DFT results

OsSi (osmium monosilicide) [No. 221], freestanding 1.46 nm thick membrane with (110) surface orientation, made, 7-layer slab at 300 K, current in the [001] direction | PBEsol + non-self-consistent spin-orbit coupling on rescaled r2SCAN geometries (remark: not checked against measurements) | ballistic Landauer conductance per width 11.4 G₀/nm | ballistic Landauer conductance per cross-sectional area G/A 0.610 ×10¹⁵ S/m² | ballistic G/A as a fraction of the bulk value 1.72 | conductivity ratio σ/σ_bulk assuming equal, constant relaxation times 1.13
MoSi2 (molybdenum disilicide) [No. 139], freestanding 2.94 nm thick membrane with (110) surface orientation, made, thickness: 13 atomic layers, top-side adsorbate: ordered F at 5.6 atoms/nm², temperature: 300 K, transport direction: [1-10] | RPBE on rescaled r2SCAN geometries (remark: not checked against measurements) | width-normalized ballistic conductance at ΔE_F = -0.2 eV 9.63 G₀/nm | width-normalized ballistic conductance at ΔE_F = -0.1 eV 7.26 G₀/nm | width-normalized ballistic conductance at ΔE_F = +0.1 eV 8.47 G₀/nm | width-normalized ballistic conductance at ΔE_F = +0.2 eV 8.15 G₀/nm
CuAl2 (copper dialuminide) [No. 140], freestanding 3.11 nm thick membrane with (110) surface orientation, made, [001] transport at 300 K, 29-atomic-layer slab with two Al-terminated surfaces, each cleaved 1.35 Å above the underlying Al layer, top side carrying an ordered O adlayer of 4.9 × 10¹⁴ atoms/cm² | PBEsol on rescaled r2SCAN geometries (remark: not checked against measurements) | width-normalized ballistic conductance at ΔE_F = -0.2 eV 27.3 G₀/nm | width-normalized ballistic conductance at ΔE_F = -0.1 eV 28.8 G₀/nm | width-normalized ballistic conductance at ΔE_F = +0.1 eV 26.7 G₀/nm | width-normalized ballistic conductance at ΔE_F = +0.2 eV 26.7 G₀/nm
Co [P63/mmc], free-standing 0.79 nm thick (0001) film, 4 atomic layers, with 9.6 F atoms/nm² adsorbed in an ordered layer on the top face, 300 K, current along [1-100] | PBEsol (remark: not checked against measurements; a lower magnetic state may have been missed) | width-normalized ballistic conductance at ΔE_F = -0.2 eV 9.78 G₀/nm | width-normalized ballistic conductance at ΔE_F = -0.1 eV 9.87 G₀/nm | width-normalized ballistic conductance at ΔE_F = +0.1 eV 11.6 G₀/nm | width-normalized ballistic conductance at ΔE_F = +0.2 eV 11.8 G₀/nm
NbAs (niobium arsenide) [No. 109], freestanding 2.95 nm thick membrane with (001) surface orientation, made, non-symmetric slab, 20 layers of atoms, niobium-terminated upper face decorated with ordered oxygen adatoms (8.3 nm⁻²), at 300 K, current parallel to the less resistive <100> axis in the film plane | RPBE on rescaled r2SCAN geometries (remark: not checked against measurements) | width-normalized ballistic conductance at ΔE_F = -0.2 eV 9.78 G₀/nm | width-normalized ballistic conductance at ΔE_F = -0.1 eV 7.95 G₀/nm | width-normalized ballistic conductance at ΔE_F = +0.1 eV 6.38 G₀/nm | width-normalized ballistic conductance at ΔE_F = +0.2 eV 7.74 G₀/nm
PdSi (palladium monosilicide) [No. 62], freestanding 0.61 nm thick membrane with (001) surface orientation, made, 8-atomic-layer slab, both surfaces Si-terminated, unrelaxed spacing of 0.73 Å to the subsurface Pd layer, T = 300 K, transport along [010] | PBEsol on rescaled r2SCAN geometries (remark: not checked against measurements) | width-normalized ballistic conductance at ΔE_F = -0.2 eV 7.14 G₀/nm | width-normalized ballistic conductance at ΔE_F = -0.1 eV 6.78 G₀/nm | width-normalized ballistic conductance at ΔE_F = +0.1 eV 5.68 G₀/nm | width-normalized ballistic conductance at ΔE_F = +0.2 eV 5.61 G₀/nm
Al2Sc [No. 227], freestanding 0.36 nm thick membrane with (110) surface orientation, made, 3 atomic layers, Al-terminated on both sides, T = 300 K, transport along [001] | RPBE on rescaled r2SCAN geometries (remark: not checked against measurements) | width-normalized ballistic conductance at ΔE_F = -0.2 eV 2.97 G₀/nm | width-normalized ballistic conductance at ΔE_F = -0.1 eV 2.85 G₀/nm | width-normalized ballistic conductance at ΔE_F = +0.1 eV 2.67 G₀/nm | width-normalized ballistic conductance at ΔE_F = +0.2 eV 2.75 G₀/nm
TaC (tantalum carbide) [No. 225], freestanding 0.89 nm thick membrane with (100) surface orientation, made, 4-layer slab at 300 K, current in the [001] direction | r2SCAN (remark: not checked against measurements) | ballistic Landauer conductance per width 10.2 G₀/nm | ballistic Landauer conductance per cross-sectional area G/A 0.886 ×10¹⁵ S/m² | ballistic G/A as a fraction of the bulk value 0.942 | conductivity ratio σ/σ_bulk assuming equal, constant relaxation times 0.825
Nb3Al (triniobium aluminide) [No. 223], freestanding 1.01 nm thick membrane with (110) surface orientation, made, 11-atomic-layer slab, both surfaces Nb-terminated, unrelaxed spacing of 0.92 Å to the subsurface Al layer, T = 300 K, transport along [001] | PBEsol on rescaled r2SCAN geometries (remark: not checked against measurements; functionals differ widely on its moments) | width-normalized ballistic conductance at ΔE_F = -0.2 eV 6.25 G₀/nm | width-normalized ballistic conductance at ΔE_F = -0.1 eV 6.69 G₀/nm | width-normalized ballistic conductance at ΔE_F = +0.1 eV 6.30 G₀/nm | width-normalized ballistic conductance at ΔE_F = +0.2 eV 4.40 G₀/nm
TaP (tantalum phosphide) [No. 109], freestanding 1.14 nm thick membrane with (001) surface orientation, made, thickness: 8 atomic layers, termination: asymmetric (Ta on top), top-side adsorbate: ordered F at 9 atoms/nm², temperature: 300 K, transport axis: in-plane <100> with the lower conductance | r2SCAN (remark: not checked against measurements) | width-normalized ballistic conductance at ΔE_F = -0.2 eV 4.62 G₀/nm | width-normalized ballistic conductance at ΔE_F = -0.1 eV 4.02 G₀/nm | width-normalized ballistic conductance at ΔE_F = +0.1 eV 2.24 G₀/nm | width-normalized ballistic conductance at ΔE_F = +0.2 eV 1.73 G₀/nm
OsAl [Pm-3m], free-standing 1.48 nm thick (110) film, 7 atomic layers, 300 K, current along [001] | RPBE on rescaled r2SCAN geometries (remark: not checked against measurements) | width-normalized ballistic conductance at ΔE_F = -0.2 eV 22.4 G₀/nm | width-normalized ballistic conductance at ΔE_F = -0.1 eV 22.2 G₀/nm | width-normalized ballistic conductance at ΔE_F = +0.1 eV 20.8 G₀/nm | width-normalized ballistic conductance at ΔE_F = +0.2 eV 19.0 G₀/nm
Mo3Si (trimolybdenum silicide) [No. 223], freestanding 1.41 nm thick membrane with (100) surface orientation, made, 11 atomic layers thick, Mo/Si-terminated on both sides, at 300 K, current parallel to the better-conducting in-plane <100> axis | PBEsol on rescaled r2SCAN geometries (remark: not checked against measurements) | ballistic Landauer conductance per width 13.1 G₀/nm | ballistic Landauer conductance per cross-sectional area G/A 0.728 ×10¹⁵ S/m² | ballistic G/A as a fraction of the bulk value 0.898 | conductivity ratio σ/σ_bulk assuming equal, constant relaxation times 0.546
CoSi (cobalt monosilicide) [No. 198], freestanding 1.77 nm thick membrane with (111) surface orientation, made, [10-1] transport at 300 K, 28 atomic planes, top and bottom surfaces differ, upper one terminated by Co and cut 0.71 Å above the nearest underlying Si plane | RPBE on rescaled r2SCAN geometries (remark: not checked against measurements; functionals differ widely on its moments) | width-normalized ballistic conductance at ΔE_F = -0.2 eV 3.70 G₀/nm | width-normalized ballistic conductance at ΔE_F = -0.1 eV 2.65 G₀/nm | width-normalized ballistic conductance at ΔE_F = +0.1 eV 4.39 G₀/nm | width-normalized ballistic conductance at ΔE_F = +0.2 eV 3.43 G₀/nm
Ag (silver) [No. 225], freestanding 0.71 nm thick membrane with (111) surface orientation, made, thickness: 3 atomic layers, top-side adsorbate: ordered O at 6.9 atoms/nm², temperature: 300 K, transport direction: [10-1] | PBEsol on rescaled r2SCAN geometries (remark: not checked against measurements) | width-normalized ballistic conductance at ΔE_F = -0.2 eV 4.42 G₀/nm | width-normalized ballistic conductance at ΔE_F = -0.1 eV 4.80 G₀/nm | width-normalized ballistic conductance at ΔE_F = +0.1 eV 4.88 G₀/nm | width-normalized ballistic conductance at ΔE_F = +0.2 eV 4.86 G₀/nm
Ti (titanium) [No. 194], freestanding 0.23 nm thick membrane with (0001) surface orientation, made, 1 atom thick, at 300 K, current in the [1-100] direction | r2SCAN (remark: not checked against measurements; magnetic here, unlike the bulk, perhaps spuriously) | width-normalized ballistic conductance at ΔE_F = -0.2 eV 5.02 G₀/nm | width-normalized ballistic conductance at ΔE_F = -0.1 eV 5.09 G₀/nm | width-normalized ballistic conductance at ΔE_F = +0.1 eV 4.89 G₀/nm | width-normalized ballistic conductance at ΔE_F = +0.2 eV 4.73 G₀/nm
PtAl [No. 198], freestanding 0.73 nm thick membrane with (100) surface orientation, made, 6-atomic-layer slab, both sides Al/Pt-terminated and cleaved 0.92 Å above the next Al/Pt plane, top side covered by an ordered Cl overlayer (4.2 atoms nm⁻²), at 300 K, current parallel to the less conductive in-plane <100> axis | RPBE on rescaled r2SCAN geometries (remark: not checked against measurements) | ballistic Landauer conductance per width 3.59 G₀/nm | ballistic Landauer conductance per cross-sectional area G/A 0.375 ×10¹⁵ S/m² | ballistic G/A as a fraction of the bulk value 1.62 | conductivity ratio σ/σ_bulk assuming equal, constant relaxation times 1.61 | fraction of the adsorbate-free film's ballistic conductance along the same lattice direction 0.783
W2N (ditungsten nitride) [No. 141], freestanding 0.64 nm thick membrane with (100) surface orientation, made, 3-layer slab at 300 K, current in the [001] direction | PBEsol on rescaled r2SCAN geometries (remark: not checked against measurements) | ballistic Landauer conductance per width 4.57 G₀/nm | ballistic Landauer conductance per cross-sectional area G/A 0.552 ×10¹⁵ S/m² | ballistic G/A as a fraction of the bulk value 0.741 | conductivity ratio σ/σ_bulk assuming equal, constant relaxation times 0.509
Ta2Si (ditantalum silicide) [No. 140], freestanding 1.17 nm thick membrane with (101) surface orientation, made, 18-atomic-layer slab, both surfaces Ta-terminated, unrelaxed spacing of 0.34 Å to the subsurface Si layer, T = 300 K, transport along [1-1-1] | PBEsol on rescaled r2SCAN geometries (remark: not checked against measurements) | ballistic Landauer conductance per width 4.87 G₀/nm | ballistic Landauer conductance per cross-sectional area G/A 0.323 ×10¹⁵ S/m² | ballistic G/A as a fraction of the bulk value 0.731 | conductivity ratio σ/σ_bulk assuming equal, constant relaxation times 0.355
ZrSi2 (zirconium disilicide) [No. 63], freestanding 1.91 nm thick membrane with (110) surface orientation, made, [001] transport at 300 K, 32-atomic-layer slab with two Si-terminated surfaces, each cleaved 0.37 Å above the underlying Si layer | PBEsol on rescaled r2SCAN geometries (remark: not checked against measurements) | width-normalized ballistic conductance at ΔE_F = -0.2 eV 5.25 G₀/nm | width-normalized ballistic conductance at ΔE_F = -0.1 eV 5.50 G₀/nm | width-normalized ballistic conductance at ΔE_F = +0.1 eV 5.75 G₀/nm | width-normalized ballistic conductance at ΔE_F = +0.2 eV 6.07 G₀/nm